crystal, space group, theory, remark, density of states within about 0.2 eV of the Fermi level [states/eV per atom]
PtCu, P-6m2, r2SCAN, doubtful, 0.396